{"formula": "Al8As7Sb", "sg": "Pm, no. 6", "xc": "HSE06@PBE", "calculated bandgap [eV]": 1.91}
{"formula": "α-LiH2N", "sg": "I-4", "xc": "HSE06@PBE", "calculated bandgap [eV]": 4.85}